r2SCAN with spin-orbit coupling, self-consistent run on MnReF6 (R-3) finished: self-consistent anisotropy constant K in r2SCAN = -5.65 MJ/m³, self-consistent anisotropy energy per magnetic atom in r2SCAN = -1.958 meV